Relaxed structures from a DFT study of F on O's site next to Lu on Hf's site in HfO2 (P21/c)

They can include metastable forms and reference structures, such as a clean host or a free molecule. Learned potentials proposed many of the starting structures, and made any amorphous part.

A periodic cell (FHf47LuO95, charge +1, net moment 1 μB), relaxed in HSE06:
144
Lattice="-4.2463 10.3485 -5.2284 4.2463 10.3485 5.2284 11.134 -5.1742 -5.2284" pbc="T T T"
Hf 7.746 7.596 -9.005
O 6.261 6.467 -7.992
O 6.619 3.842 -7.794
O 6.715 9.079 -7.726
O 8.516 1.714 -7.044
O 3.421 6.873 -7.046
F 8.584 6.927 -7.005
Hf 5.081 2.778 -6.765
Hf -0.002 7.988 -6.757
Hf 5.125 7.966 -6.749
Hf 7.328 0.208 -6.323
Lu 7.288 5.268 -6.334
Hf 2.215 5.388 -6.319
Hf 2.212 10.56 -6.325
Hf 7.346 10.555 -6.313
O 9.05 -0.875 -6.026
O 3.935 4.304 -6.03
O 9.151 4.296 -5.969
O 9.07 9.445 -6.033
O -1.194 9.482 -6.015
O 3.93 9.468 -6.032
O 10.901 -3.831 -5.362
O 5.764 1.314 -5.35
O 10.9 1.326 -5.343
O 0.644 6.512 -5.349
O 5.772 6.533 -5.257
O 10.894 6.518 -5.338
O 0.642 11.677 -5.343
O 5.772 11.686 -5.346
O 10.891 11.668 -5.329
O 6.204 3.806 -5.084
O 1.122 9.024 -5.116
O 6.239 9.038 -5.113
O 8.085 0.895 -4.437
O 2.944 6.046 -4.425
O -2.189 11.234 -4.385
O 2.954 11.227 -4.44
O 8.074 11.183 -4.409
O 8.211 6.182 -4.342
Hf 4.655 10.147 -4.15
Hf 9.805 10.127 -4.151
Hf 9.781 -0.198 -4.143
Hf 9.925 4.899 -4.123
Hf 4.654 4.956 -4.13
Hf -0.46 10.14 -4.137
Hf 9.8 15.298 -4.146
Hf 12.055 2.343 -3.69
Hf 6.887 2.371 -3.694
Hf 12.038 7.545 -3.689
Hf 1.774 7.554 -3.708
Hf 6.789 7.605 -3.653
Hf 1.784 12.718 -3.712
Hf 6.885 12.716 -3.708
Hf 12.018 12.718 -3.697
O 8.626 8.523 -3.485
O 8.625 -1.702 -3.402
O 3.48 3.459 -3.403
O 8.589 3.539 -3.403
O 3.498 8.635 -3.409
O -1.654 8.655 -3.396
O -1.632 13.797 -3.378
O 3.493 13.804 -3.416
O 8.576 13.814 -3.427
O 5.328 1.252 -2.733
O 10.455 1.251 -2.726
O 0.21 6.432 -2.738
O 5.294 6.42 -2.689
O 10.479 6.401 -2.712
O 0.192 11.625 -2.721
O 5.314 11.596 -2.726
O 10.446 11.572 -2.729
O 5.341 16.783 -2.726
O 5.814 -1.254 -2.506
O 0.678 3.921 -2.504
O 5.797 3.917 -2.485
O 10.954 3.889 -2.497
O 0.677 9.103 -2.505
O 5.8 9.091 -2.498
O 10.903 9.074 -2.514
O 0.709 14.285 -2.493
O 5.801 14.263 -2.503
O 2.512 1.707 -1.809
O 7.652 1.711 -1.822
O 12.785 1.695 -1.802
O 2.506 6.896 -1.805
O 7.605 6.899 -1.792
O 12.775 6.886 -1.816
O 2.509 12.067 -1.815
O 7.621 12.057 -1.821
O 2.525 17.259 -1.812
Hf -0.9 2.807 -1.544
Hf 4.227 2.798 -1.523
Hf 9.354 2.809 -1.521
Hf 9.352 7.94 -1.523
Hf -0.891 7.971 -1.529
Hf 4.214 7.97 -1.507
Hf -0.767 13.216 -1.515
Hf 4.236 13.15 -1.527
Hf 1.333 0.21 -1.085
Hf 1.334 5.394 -1.1
Hf 6.448 5.383 -1.066
Hf 11.597 5.384 -1.073
Hf 1.346 10.561 -1.092
Hf 6.452 10.565 -1.078
Hf 1.369 15.772 -1.078
O 3.04 4.289 -0.787
O 8.168 4.296 -0.786
O 13.311 4.296 -0.798
O 3.058 9.487 -0.802
O 8.185 9.473 -0.84
O 3.063 14.657 -0.806
O 4.875 6.504 -0.092
O 10.013 6.5 -0.111
O 4.885 11.68 -0.11
O 0.231 3.849 0.101
O 5.355 3.84 0.126
O 10.486 3.845 0.107
O 0.318 9 0.131
O 5.364 9.016 0.113
O 10.493 9.007 0.107
O 0.269 14.2 0.106
O 5.371 14.19 0.111
O 0.245 19.365 0.101
O 2.077 6.028 0.8
O 7.196 6.044 0.817
O 12.34 6.058 0.794
O 2.07 11.217 0.805
O 7.206 11.222 0.79
O 2.092 16.409 0.796
Hf 3.791 4.958 1.091
Hf 8.918 4.961 1.093
Hf 3.795 10.136 1.093
Hf 8.924 10.131 1.072
Hf 3.807 15.313 1.081
Hf 11.155 7.549 1.531
Hf 6.021 7.553 1.529
Hf 6.017 12.717 1.528
O 2.628 8.622 1.819
O 7.743 8.64 1.806
O 2.607 13.819 1.81
O 4.455 6.431 2.513
O 4.445 11.606 2.496
O 4.934 9.099 2.728
Hf 3.366 7.973 3.703

A periodic cell (FHf47LuO95), relaxed in HSE06:
144
Lattice="-4.2463 10.3485 -5.2284 4.2463 10.3485 5.2284 11.134 -5.1742 -5.2284" pbc="T T T"
Hf 7.747 7.594 -9.006
O 6.261 6.471 -7.996
O 6.618 3.841 -7.789
O 6.715 9.081 -7.736
O 3.41 6.874 -7.051
O 8.517 1.717 -7.04
F 8.59 6.926 -7.032
Hf 5.084 2.781 -6.762
Hf -0.003 7.988 -6.755
Hf 5.126 7.962 -6.749
Hf 7.336 0.211 -6.322
Lu 7.28 5.291 -6.283
Hf 2.213 5.387 -6.32
Hf 2.219 10.556 -6.314
Hf 7.349 10.559 -6.317
O 9.059 -0.874 -6.029
O 3.918 4.293 -6.026
O 9.152 4.303 -6.015
O 9.063 9.434 -6.02
O -1.193 9.486 -6.018
O 3.936 9.461 -6.027
O 10.903 -3.828 -5.366
O 5.772 11.675 -5.35
O 5.763 1.303 -5.348
O 10.897 1.331 -5.344
O 0.64 6.51 -5.35
O 5.697 6.539 -5.286
O 10.908 6.536 -5.345
O 0.647 11.676 -5.338
O 10.901 11.689 -5.337
O 6.179 3.785 -5.084
O 1.119 9.02 -5.115
O 6.266 9.024 -5.121
O 8.079 0.877 -4.431
O 2.934 6.037 -4.424
O 8.127 6.1 -4.39
O -2.184 11.237 -4.392
O 2.963 11.215 -4.429
O 8.094 11.232 -4.445
Hf 9.785 -0.203 -4.142
Hf 4.659 4.965 -4.132
Hf 9.794 4.96 -4.144
Hf -0.46 10.138 -4.135
Hf 4.683 10.122 -4.145
Hf 9.794 10.127 -4.134
Hf 9.8 15.3 -4.138
Hf 6.886 2.362 -3.692
Hf 12.031 2.376 -3.699
Hf 6.898 7.532 -3.696
Hf 12.031 7.541 -3.694
Hf 1.775 7.55 -3.707
Hf 1.789 12.709 -3.711
Hf 6.887 12.717 -3.712
Hf 12.015 12.726 -3.694
O 8.622 -1.704 -3.41
O 3.479 3.466 -3.395
O 8.604 3.466 -3.412
O -1.644 8.643 -3.412
O 3.494 8.632 -3.415
O 8.607 8.66 -3.39
O -1.634 13.808 -3.38
O 3.492 13.804 -3.419
O 8.567 13.831 -3.413
O 5.323 1.252 -2.723
O 10.457 1.25 -2.728
O 0.213 6.43 -2.736
O 5.325 6.421 -2.701
O 10.469 6.429 -2.72
O 0.191 11.623 -2.722
O 5.317 11.6 -2.734
O 10.447 11.576 -2.726
O 5.332 16.783 -2.73
O 5.814 -1.256 -2.501
O 0.679 3.922 -2.503
O 5.8 3.914 -2.483
O 10.931 3.91 -2.496
O 0.681 9.101 -2.508
O 5.801 9.092 -2.5
O 10.941 9.079 -2.504
O 0.707 14.287 -2.491
O 5.796 14.266 -2.502
O 2.513 1.711 -1.805
O 7.645 1.703 -1.811
O 12.785 1.698 -1.82
O 2.519 6.89 -1.815
O 7.636 6.89 -1.794
O 12.782 6.875 -1.824
O 7.631 12.04 -1.832
O 2.507 12.066 -1.814
O 2.524 17.257 -1.81
Hf -0.899 2.807 -1.548
Hf 4.231 2.801 -1.52
Hf 9.356 2.804 -1.53
Hf -0.886 7.979 -1.526
Hf 4.238 7.974 -1.527
Hf 9.357 7.972 -1.526
Hf 4.233 13.147 -1.529
Hf -0.769 13.219 -1.512
Hf 1.333 0.212 -1.087
Hf 1.337 5.402 -1.098
Hf 6.456 5.388 -1.078
Hf 11.586 5.386 -1.086
Hf 1.336 10.554 -1.079
Hf 6.455 10.555 -1.087
Hf 1.362 15.774 -1.074
O 3.039 4.291 -0.785
O 8.171 4.295 -0.795
O 13.303 4.292 -0.792
O 3.06 9.479 -0.804
O 8.171 9.465 -0.789
O 3.06 14.657 -0.806
O 4.882 6.504 -0.102
O 10.017 6.498 -0.111
O 4.889 11.676 -0.119
O 5.355 3.84 0.127
O 10.485 3.842 0.109
O 0.236 3.851 0.099
O 0.291 9.021 0.127
O 5.367 9.014 0.115
O 10.494 9.008 0.111
O 0.264 14.212 0.111
O 5.365 14.186 0.112
O 0.245 19.378 0.104
O 7.2 6.046 0.812
O 2.076 6.051 0.793
O 12.341 6.062 0.789
O 2.083 11.225 0.799
O 7.206 11.229 0.796
O 2.089 16.405 0.802
Hf 3.786 4.965 1.087
Hf 8.92 4.961 1.087
Hf 3.796 10.135 1.085
Hf 8.921 10.132 1.082
Hf 3.804 15.312 1.082
Hf 11.155 7.545 1.526
Hf 6.022 7.551 1.528
Hf 6.022 12.72 1.528
O 2.618 8.636 1.819
O 7.737 8.643 1.821
O 2.612 13.815 1.807
O 4.455 6.434 2.506
O 4.452 11.605 2.492
O 4.931 9.098 2.728
Hf 3.357 7.978 3.701

A periodic cell (FHf47LuO95, charge -1, net moment 1 μB), relaxed in HSE06:
144
Lattice="-4.2463 10.3485 -5.2284 4.2463 10.3485 5.2284 11.134 -5.1742 -5.2284" pbc="T T T"
Hf 7.755 7.594 -8.998
O 6.259 6.473 -7.998
O 6.624 3.848 -7.791
O 6.711 9.086 -7.735
O 3.411 6.873 -7.051
O 8.519 1.717 -7.04
F 8.581 6.961 -7.031
Hf 5.092 2.786 -6.764
Hf -0.025 7.977 -6.753
Hf 5.128 7.963 -6.749
Hf 7.335 0.213 -6.322
Lu 7.297 5.306 -6.291
Hf 2.211 5.387 -6.317
Hf 2.221 10.553 -6.316
Hf 7.351 10.557 -6.3
O 9.059 -0.874 -6.026
O 3.92 4.296 -6.026
O 9.161 4.31 -6.023
O 8.986 9.408 -5.951
O -1.193 9.489 -6.019
O 3.935 9.456 -6.035
O 10.906 -3.826 -5.364
O 5.766 1.307 -5.346
O 10.901 1.328 -5.344
O 0.638 6.509 -5.35
O 5.702 6.538 -5.291
O 10.922 6.548 -5.337
O 0.645 11.674 -5.348
O 5.765 11.681 -5.346
O 10.868 11.699 -5.324
O 6.188 3.79 -5.094
O 1.117 9.017 -5.112
O 6.247 9.022 -5.11
O 8.082 0.877 -4.43
O 2.938 6.042 -4.425
O 8.127 6.1 -4.385
O -2.183 11.234 -4.388
O 2.972 11.196 -4.447
O 8.082 11.242 -4.423
Hf 9.806 4.973 -4.151
Hf 9.79 -0.203 -4.139
Hf 4.666 4.968 -4.139
Hf -0.453 10.14 -4.129
Hf 4.68 10.121 -4.143
Hf 9.782 10.126 -4.132
Hf 9.803 15.3 -4.138
Hf 6.893 2.368 -3.696
Hf 12.035 2.373 -3.698
Hf 1.772 7.548 -3.704
Hf 6.9 7.535 -3.692
Hf 12.024 7.54 -3.701
Hf 1.786 12.703 -3.725
Hf 6.881 12.722 -3.704
Hf 12.018 12.719 -3.703
O 8.621 -1.703 -3.41
O 3.479 3.473 -3.397
O 8.613 3.467 -3.421
O -1.639 8.64 -3.413
O 3.494 8.628 -3.412
O 8.595 8.667 -3.362
O -1.622 13.804 -3.399
O 3.538 13.766 -3.448
O 8.569 13.836 -3.409
O 5.328 1.255 -2.726
O 10.454 1.256 -2.732
O 0.211 6.428 -2.739
O 5.327 6.42 -2.705
O 10.463 6.434 -2.713
O 0.205 11.607 -2.727
O 5.33 11.591 -2.729
O 10.447 11.58 -2.718
O 5.331 16.78 -2.728
O 0.874 14.239 -2.579
O 5.809 -1.26 -2.498
O 0.679 3.923 -2.501
O 5.807 3.916 -2.501
O 10.934 3.917 -2.496
O 0.684 9.093 -2.502
O 5.8 9.088 -2.49
O 10.934 9.08 -2.493
O 5.806 14.269 -2.496
O 2.513 1.716 -1.804
O 7.646 1.707 -1.815
O 12.783 1.699 -1.816
O 2.522 6.885 -1.816
O 7.634 6.893 -1.789
O 12.784 6.873 -1.823
O 2.532 12.038 -1.831
O 7.635 12.048 -1.82
O 2.51 17.252 -1.814
Hf -0.744 13.309 -1.551
Hf -0.898 2.81 -1.549
Hf 4.233 2.81 -1.522
Hf 9.361 2.805 -1.534
Hf -0.881 7.978 -1.526
Hf 4.237 7.977 -1.521
Hf 9.354 7.976 -1.516
Hf 4.224 13.151 -1.534
Hf 1.335 0.215 -1.088
Hf 1.346 5.398 -1.093
Hf 6.455 5.384 -1.082
Hf 11.588 5.39 -1.084
Hf 1.327 10.571 -1.083
Hf 6.455 10.559 -1.083
Hf 1.289 15.736 -1.098
O 3.039 4.289 -0.779
O 8.181 4.302 -0.808
O 13.303 4.295 -0.788
O 3.055 9.471 -0.797
O 8.171 9.47 -0.778
O 3.048 14.638 -0.806
O 4.892 6.507 -0.106
O 10.021 6.501 -0.106
O 4.894 11.682 -0.117
O 5.366 3.84 0.089
O 10.491 3.845 0.109
O 0.238 3.851 0.103
O 0.292 9.018 0.128
O 5.368 9.02 0.118
O 10.494 9.012 0.119
O 0.277 14.223 0.144
O 5.366 14.193 0.114
O 0.248 19.38 0.102
O 7.208 6.039 0.807
O 2.084 6.055 0.798
O 12.344 6.064 0.793
O 2.097 11.238 0.793
O 7.207 11.234 0.803
O 2.076 16.407 0.792
Hf 3.806 4.968 1.116
Hf 8.921 4.954 1.086
Hf 3.796 10.136 1.084
Hf 8.922 10.135 1.089
Hf 3.781 15.314 1.067
Hf 6.029 7.544 1.528
Hf 11.152 7.545 1.532
Hf 6.018 12.728 1.528
O 2.611 8.648 1.826
O 7.74 8.644 1.822
O 2.608 13.818 1.814
O 4.456 6.477 2.49
O 4.451 11.613 2.492
O 4.93 9.111 2.728
Hf 3.359 7.978 3.701

A periodic cell (FHf47LuO95, charge +1, net moment 1 μB), relaxed in DD-r2SCAN (22% exact exchange):
144
Lattice="-4.2408 10.328 -5.2028 4.2408 10.328 5.2028 11.0645 -5.164 -5.2028" pbc="T T T"
Hf 7.68 7.583 -8.957
O 6.199 6.452 -7.946
O 6.569 3.834 -7.761
O 6.665 9.063 -7.691
O 8.438 1.73 -6.992
O 3.368 6.882 -6.993
F 8.497 6.943 -6.938
Hf 5.039 2.771 -6.73
Hf 5.081 7.947 -6.713
Hf -0.022 7.969 -6.722
Hf 7.272 0.206 -6.291
Lu 7.239 5.254 -6.312
Hf 2.184 5.375 -6.288
Hf 2.18 10.537 -6.293
Hf 7.287 10.535 -6.28
O 9.002 -0.853 -6.014
O 3.915 4.319 -6.018
O 9.112 4.309 -5.965
O 9.015 9.443 -6.016
O -1.192 9.487 -6.003
O 3.906 9.47 -6.019
O 10.824 -3.823 -5.329
O 5.713 1.316 -5.316
O 10.824 1.324 -5.312
O 0.619 6.501 -5.317
O 10.81 6.506 -5.305
O 10.816 11.648 -5.299
O 0.615 11.657 -5.31
O 5.717 11.667 -5.313
O 5.732 6.527 -5.228
O 6.169 3.8 -5.062
O 1.107 9.004 -5.096
O 6.198 9.024 -5.09
O 8.019 0.876 -4.396
O 2.904 6.016 -4.385
O 8.006 11.15 -4.373
O 2.908 11.184 -4.397
O 8.136 6.116 -4.3
O -2.208 11.19 -4.338
Hf 9.723 -0.196 -4.122
Hf 9.881 4.881 -4.105
Hf 4.623 4.953 -4.11
Hf -0.47 10.122 -4.115
Hf 4.618 10.133 -4.127
Hf 9.736 10.104 -4.123
Hf 9.741 15.271 -4.125
Hf 11.987 2.336 -3.672
Hf 6.84 2.37 -3.676
Hf 1.753 7.542 -3.691
Hf 11.963 7.534 -3.67
Hf 1.761 12.698 -3.693
Hf 6.837 12.697 -3.688
Hf 11.945 12.692 -3.681
Hf 6.746 7.609 -3.63
O 8.581 8.502 -3.474
O 8.586 -1.718 -3.402
O 3.468 3.434 -3.405
O 8.549 3.519 -3.403
O -1.64 8.61 -3.403
O 3.485 8.597 -3.41
O -1.624 13.749 -3.374
O 3.48 13.756 -3.417
O 8.536 13.769 -3.425
O 10.388 1.248 -2.706
O 5.287 1.25 -2.713
O 0.196 6.415 -2.72
O 5.258 6.41 -2.673
O 10.41 6.383 -2.697
O 10.378 11.547 -2.709
O 0.175 11.599 -2.7
O 5.272 11.573 -2.706
O 5.298 16.75 -2.707
O 5.782 -1.248 -2.498
O 0.673 3.914 -2.496
O 5.768 3.915 -2.477
O 10.904 3.88 -2.489
O 0.673 9.087 -2.499
O 5.766 9.079 -2.486
O 10.851 9.057 -2.503
O 5.77 14.24 -2.495
O 0.701 14.258 -2.485
O 2.477 1.727 -1.778
O 7.593 1.728 -1.794
O 12.704 1.709 -1.777
O 2.472 6.904 -1.776
O 7.551 6.903 -1.769
O 12.691 6.893 -1.788
O 2.474 12.066 -1.785
O 7.563 12.055 -1.792
O 2.49 17.246 -1.781
Hf -0.9 2.797 -1.534
Hf 4.203 2.79 -1.515
Hf 9.304 2.802 -1.512
Hf -0.889 7.949 -1.525
Hf 9.3 7.927 -1.518
Hf 4.187 7.952 -1.496
Hf 4.211 13.122 -1.518
Hf -0.77 13.187 -1.505
Hf 1.32 0.207 -1.078
Hf 1.322 5.378 -1.094
Hf 6.411 5.371 -1.06
Hf 11.533 5.372 -1.067
Hf 1.333 10.538 -1.089
Hf 6.415 10.543 -1.069
Hf 1.354 15.736 -1.072
O 3.038 4.301 -0.8
O 8.138 4.309 -0.799
O 13.256 4.307 -0.812
O 3.055 9.493 -0.818
O 8.151 9.473 -0.844
O 3.059 14.649 -0.82
O 4.843 6.493 -0.087
O 9.957 6.491 -0.106
O 4.852 11.66 -0.102
O 0.235 3.838 0.096
O 5.335 3.831 0.121
O 10.44 3.837 0.103
O 0.329 8.973 0.123
O 5.341 8.997 0.111
O 10.447 8.99 0.103
O 0.27 14.169 0.102
O 5.351 14.16 0.107
O 0.249 19.324 0.096
O 2.054 5.992 0.815
O 7.148 6.014 0.832
O 12.267 6.027 0.808
O 2.041 11.171 0.82
O 7.158 11.181 0.808
O 2.068 16.351 0.812
Hf 3.777 4.95 1.087
Hf 8.877 4.957 1.089
Hf 3.778 10.12 1.089
Hf 8.883 10.114 1.07
Hf 3.792 15.285 1.076
Hf 5.993 7.542 1.523
Hf 11.102 7.539 1.522
Hf 5.99 12.697 1.523
O 2.636 8.582 1.791
O 7.722 8.603 1.784
O 2.615 13.768 1.782
O 4.434 6.415 2.506
O 4.423 11.58 2.49
O 4.922 9.083 2.712
Hf 3.361 7.954 3.687

A periodic cell (FHf47LuO95), relaxed in DD-r2SCAN (22% exact exchange):
144
Lattice="-4.2408 10.328 -5.2028 4.2408 10.328 5.2028 11.0645 -5.164 -5.2028" pbc="T T T"
Hf 7.681 7.58 -8.958
O 6.198 6.458 -7.949
O 6.569 3.837 -7.753
O 6.664 9.065 -7.7
O 8.438 1.737 -6.984
O 3.355 6.882 -6.997
F 8.506 6.939 -6.977
Hf 5.042 2.774 -6.726
Hf 5.08 7.944 -6.714
Hf -0.023 7.968 -6.72
Hf 7.278 0.209 -6.289
Lu 7.227 5.283 -6.256
Hf 2.18 5.373 -6.287
Hf 2.186 10.532 -6.282
Hf 7.29 10.536 -6.285
O 9.009 -0.852 -6.017
O 3.894 4.306 -6.013
O 9.108 4.325 -6.011
O 9.01 9.432 -6.005
O -1.192 9.488 -6.005
O 3.911 9.464 -6.014
O 10.826 -3.82 -5.332
O 5.711 1.304 -5.315
O 10.82 1.331 -5.311
O 0.613 6.499 -5.317
O 5.648 6.529 -5.256
O 10.83 6.526 -5.312
O 0.62 11.655 -5.305
O 5.719 11.655 -5.317
O 10.823 11.666 -5.305
O 6.139 3.777 -5.063
O 1.103 9 -5.094
O 6.224 9.005 -5.098
O 8.011 0.854 -4.389
O 2.891 6.006 -4.382
O 8.058 6.069 -4.351
O 2.918 11.173 -4.388
O 8.026 11.191 -4.404
O -2.202 11.194 -4.348
Hf 9.726 -0.199 -4.12
Hf 4.625 4.958 -4.11
Hf 9.734 4.955 -4.124
Hf -0.47 10.121 -4.113
Hf 4.647 10.106 -4.122
Hf 9.734 10.111 -4.112
Hf 9.74 15.273 -4.116
Hf 6.838 2.362 -3.674
Hf 11.958 2.374 -3.68
Hf 1.752 7.538 -3.687
Hf 6.848 7.522 -3.676
Hf 11.958 7.53 -3.675
Hf 1.766 12.688 -3.692
Hf 6.839 12.695 -3.691
Hf 11.943 12.704 -3.676
O 8.582 -1.72 -3.41
O 3.464 3.438 -3.395
O 8.565 3.44 -3.415
O -1.631 8.602 -3.415
O 3.479 8.594 -3.414
O 8.566 8.624 -3.388
O -1.626 13.762 -3.377
O 3.478 13.756 -3.419
O 8.529 13.784 -3.413
O 5.28 1.248 -2.703
O 10.389 1.246 -2.708
O 0.195 6.415 -2.716
O 5.282 6.407 -2.682
O 10.401 6.415 -2.701
O 0.173 11.597 -2.702
O 5.275 11.576 -2.713
O 10.379 11.553 -2.706
O 5.289 16.748 -2.709
O 5.782 -1.251 -2.493
O 0.673 3.917 -2.494
O 5.769 3.909 -2.475
O 10.875 3.905 -2.488
O 0.676 9.085 -2.499
O 5.769 9.077 -2.49
O 10.884 9.065 -2.495
O 5.765 14.24 -2.493
O 0.699 14.259 -2.483
O 2.478 1.73 -1.775
O 7.585 1.722 -1.782
O 12.701 1.714 -1.792
O 2.485 6.897 -1.786
O 7.576 6.897 -1.766
O 12.698 6.883 -1.796
O 7.572 12.038 -1.802
O 2.472 12.064 -1.785
O 2.488 17.244 -1.781
Hf -0.899 2.798 -1.538
Hf 4.206 2.792 -1.511
Hf 9.306 2.795 -1.521
Hf -0.888 7.962 -1.517
Hf 4.212 7.955 -1.517
Hf 9.305 7.954 -1.516
Hf 4.207 13.118 -1.52
Hf -0.772 13.188 -1.504
Hf 1.32 0.208 -1.08
Hf 1.323 5.389 -1.091
Hf 6.418 5.374 -1.072
Hf 11.523 5.373 -1.08
Hf 1.322 10.53 -1.074
Hf 6.417 10.532 -1.08
Hf 1.348 15.738 -1.068
O 3.035 4.303 -0.798
O 8.141 4.308 -0.808
O 13.248 4.304 -0.805
O 3.054 9.481 -0.817
O 8.14 9.467 -0.8
O 3.055 14.649 -0.819
O 4.849 6.493 -0.096
O 9.959 6.488 -0.104
O 4.856 11.656 -0.111
O 0.239 3.841 0.095
O 5.334 3.831 0.122
O 10.438 3.833 0.106
O 0.293 8.999 0.122
O 5.345 8.994 0.111
O 10.447 8.989 0.106
O 0.267 14.182 0.106
O 5.343 14.156 0.108
O 0.248 19.336 0.1
O 2.052 6.019 0.809
O 7.15 6.013 0.828
O 12.267 6.03 0.805
O 2.058 11.182 0.815
O 7.156 11.186 0.813
O 2.063 16.35 0.818
Hf 3.77 4.958 1.083
Hf 8.879 4.955 1.084
Hf 3.779 10.118 1.082
Hf 8.88 10.115 1.079
Hf 3.788 15.285 1.079
Hf 5.993 7.539 1.521
Hf 11.101 7.534 1.52
Hf 5.993 12.698 1.522
O 2.623 8.599 1.794
O 7.717 8.604 1.795
O 2.617 13.767 1.781
O 4.432 6.418 2.5
O 4.428 11.58 2.487
O 4.919 9.082 2.711
Hf 3.351 7.959 3.685

A periodic cell (FHf47LuO95, charge -1, net moment 1 μB), relaxed in DD-r2SCAN (22% exact exchange):
144
Lattice="-4.2408 10.328 -5.2028 4.2408 10.328 5.2028 11.0645 -5.164 -5.2028" pbc="T T T"
Hf 7.69 7.58 -8.951
O 6.197 6.46 -7.952
O 6.575 3.845 -7.755
O 6.66 9.071 -7.699
O 8.44 1.737 -6.984
O 3.357 6.88 -6.997
F 8.501 6.97 -6.982
Hf 5.05 2.779 -6.728
Hf 5.083 7.945 -6.714
Hf -0.046 7.956 -6.717
Hf 7.278 0.21 -6.288
Lu 7.245 5.298 -6.265
Hf 2.178 5.373 -6.284
Hf 2.188 10.528 -6.285
Hf 7.29 10.533 -6.265
O 9.009 -0.852 -6.013
O 3.897 4.309 -6.013
O 9.117 4.332 -6.017
O -1.193 9.491 -6.006
O 3.912 9.459 -6.023
O 8.921 9.395 -5.923
O 10.829 -3.818 -5.33
O 5.714 1.307 -5.313
O 10.824 1.327 -5.311
O 0.611 6.497 -5.316
O 5.654 6.527 -5.261
O 10.847 6.538 -5.303
O 0.618 11.652 -5.317
O 5.712 11.66 -5.313
O 10.79 11.675 -5.294
O 6.149 3.781 -5.073
O 1.1 8.996 -5.091
O 6.203 9.001 -5.086
O 8.013 0.854 -4.388
O 2.896 6.01 -4.384
O 2.928 11.151 -4.406
O 8.014 11.202 -4.381
O 8.06 6.07 -4.347
O -2.2 11.192 -4.347
Hf 9.73 -0.2 -4.116
Hf 4.632 4.96 -4.118
Hf 9.747 4.969 -4.131
Hf -0.463 10.123 -4.106
Hf 4.645 10.104 -4.12
Hf 9.72 10.108 -4.107
Hf 9.744 15.273 -4.115
Hf 6.846 2.367 -3.678
Hf 11.961 2.37 -3.678
Hf 1.749 7.536 -3.685
Hf 6.851 7.524 -3.672
Hf 11.951 7.529 -3.68
Hf 1.767 12.68 -3.709
Hf 6.833 12.701 -3.683
Hf 11.946 12.696 -3.684
O 3.525 13.718 -3.45
O 8.581 -1.72 -3.411
O 3.465 3.445 -3.398
O 8.574 3.441 -3.424
O -1.627 8.6 -3.415
O 3.479 8.591 -3.411
O 8.553 8.632 -3.354
O -1.614 13.763 -3.397
O 8.53 13.789 -3.408
O 5.286 1.252 -2.707
O 10.386 1.252 -2.711
O 0.193 6.414 -2.718
O 5.285 6.406 -2.687
O 10.396 6.419 -2.693
O 0.192 11.583 -2.711
O 5.288 11.566 -2.708
O 10.381 11.556 -2.698
O 5.288 16.745 -2.707
O 0.871 14.213 -2.575
O 5.777 -1.255 -2.489
O 0.672 3.917 -2.492
O 5.776 3.912 -2.494
O 10.879 3.912 -2.487
O 0.679 9.077 -2.494
O 5.768 9.073 -2.48
O 10.877 9.065 -2.482
O 5.774 14.244 -2.487
O 2.479 1.734 -1.775
O 7.587 1.726 -1.786
O 12.701 1.71 -1.789
O 2.488 6.891 -1.789
O 7.575 6.899 -1.759
O 12.7 6.88 -1.793
O 2.501 12.032 -1.805
O 7.576 12.046 -1.789
O 2.474 17.237 -1.784
Hf -0.899 2.8 -1.538
Hf 4.208 2.8 -1.515
Hf 9.31 2.797 -1.524
Hf -0.882 7.96 -1.517
Hf 4.211 7.958 -1.511
Hf 9.303 7.957 -1.505
Hf 4.198 13.122 -1.524
Hf -0.746 13.284 -1.544
Hf 1.322 0.212 -1.082
Hf 1.332 5.384 -1.087
Hf 6.417 5.37 -1.076
Hf 11.525 5.375 -1.077
Hf 1.313 10.549 -1.078
Hf 6.417 10.536 -1.076
Hf 1.272 15.699 -1.093
O 3.036 4.301 -0.792
O 8.152 4.315 -0.821
O 13.248 4.305 -0.8
O 3.048 9.472 -0.808
O 8.141 9.471 -0.789
O 3.041 14.628 -0.818
O 4.859 6.496 -0.1
O 9.964 6.49 -0.098
O 4.861 11.661 -0.109
O 0.241 3.841 0.1
O 5.345 3.828 0.082
O 10.444 3.835 0.105
O 0.294 8.996 0.124
O 5.346 8.999 0.115
O 10.448 8.992 0.116
O 0.28 14.193 0.144
O 5.344 14.162 0.11
O 0.252 19.338 0.098
O 2.061 6.024 0.812
O 7.156 6.005 0.824
O 12.27 6.032 0.809
O 2.072 11.196 0.809
O 7.157 11.19 0.821
O 2.051 16.353 0.808
Hf 8.88 4.948 1.084
Hf 3.792 4.961 1.111
Hf 3.779 10.119 1.081
Hf 8.881 10.118 1.087
Hf 3.764 15.286 1.064
Hf 6 7.533 1.522
Hf 11.098 7.533 1.526
Hf 5.989 12.706 1.522
O 2.614 8.611 1.802
O 7.72 8.604 1.796
O 2.613 13.77 1.79
O 4.434 6.46 2.481
O 4.428 11.587 2.487
O 4.919 9.094 2.71
Hf 3.353 7.959 3.685
